Simulation summary

Hf3Se2S7 in P-1
functional: derived from a calculation of effective masses (r2SCAN on HSE06+D3's structure, without spin-orbit coupling)
r2SCAN-calculated electron mass m*e in the lightest direction of the layer plane: 0.07 mₑ
in-plane electron effective mass anisotropy m*_max/m*_min (r2SCAN): 676.4